| crystal | symmetry | functional | remark | surface energy [J/m2] |
|---|---|---|---|---|
| tetragonal LiZnAsO4(101) surface | I-4 | r2SCAN+rVV10 | may be polar | 0.91 |